First-principles data

Calculations on the gas-phase dissociative electron attachment e⁻ + AlCl2(OSiMe3) → AlCl(OSiMe3) + Cl⁻ with PBE0-D3(BJ)//ωB97X-D3(BJ) (remark: not checked against measurements) yield a 0 K thermochemical threshold energy of 1.38 eV.

With RPBE//r²SCAN+rVV10, we obtain for the reaction H* + H* → H2(g) (recombinative desorption; both atoms leave one Si atom) with both atoms from the first of two neighbouring top atoms that aren't dimerised (SiH-H and SiH-H) on H-terminated Si(001)-(2×1) under −1.5% in-plane strain (2.29 nm² supercell) (remark: r2SCAN+rVV10 missed its lab check on barriers; a higher saddle may lie on the way) an activation energy of 1.83 eV and a backward barrier from the adsorbed products of 0.52 eV.

With LAK on r²SCAN geometries, we obtain for a Zn atom (bonded to 4 O; 2.87 Å from the defect) at an O vacancy holding one H (charge +1; as H on metal; the missing O was bonded to 2 In and 1 Zn; nearest metals In at 2.1 Å, Zn at 2.5 Å, In at 2.6 Å, Zn at 2.9 Å and Zn at 3.7 Å) in underdense amorphous InGaZnO₄ of density 4.75 g/cm³ (remark: such values missed their lab check; a learned potential made the glass) a ⁶⁷Zn NQCC (C_Q) of 38.7 MHz.

Calculations on O interstitial in amorphous In-Ga-Zn-O (In:Ga:Zn = 1:3:6) (at a site where it rests at charge 0 as a peroxide ion, with O bonded to Ga at 1.94 Å, Ga at 1.97 Å, Zn at 2.35 Å, and O bonded to Zn at 2.06 Å, Zn at 2.32 Å, Zn at 2.49 Å) with DFT (r2SCAN) (remark: a learned potential made the glass; not checked against measurements, and a related check on crystals missed; a single hole may be bound too weakly; one site in one model; a lower form of another sort isn't counted; the holes would rather be in the valence band) yield a defect correlation energy U_eff of -0.40 eV.

Calculations on the formation of ring-opened BBB* from cyclo[BBB]* on molybdenum (110) with rev-vdW-DF2 (remark: this method missed its lab check) yield an activation energy (Ea) relative to the adsorbed reactant state of 0.09 eV.

Calculations on the reaction Si-C + NH3 → Si-NH2 + H-C of one molecule with one Si-C bond in amorphous SiC:H with a hydrogen content of 42 at.% (simulation cell Si₄₀C₄₄H₆₀) (at one typical 1.9 Å bond of the attacked SiC4 unit, leaving-group C attached to 2 H and 2 Si, its other bonds at 106°, 108° and 109° to this one) with transition-state theory on r²SCAN+rVV10 (remark: not checked against measurements; the glass is a bond-switching model; may be several orders of magnitude too high; no tunnelling or back reaction) yield a log10 of the rate constant in s⁻¹ from the pre-reaction complex at 25 °C of -48.3 and a log10(r/s⁻¹) for the per-bond rate r at 25 °C and an equilibrium gas pressure of 1 bar of -56.6.

Calculations on the WOF₄ + AsH₃ dissociation channel of the isolated WOF₄(AsH₃) molecule with ωB97M-V//ωB97X-D3(BJ) (remark: not checked against measurements) yield a 0 K bond dissociation energy of 0.35 eV.

Calculations on the removal of one surface atom as W(g) on tungsten (110) surface, bare before adsorption, with 4.7 × 10¹⁴ H atoms/cm² adsorbed (0.85 nm² supercell) with r²SCAN+rVV10 (remark: not checked against measurements; an upper bound) yield a ΔE_removal at the most favorable site found, with any ligands drawn from the surface of 9.99 eV.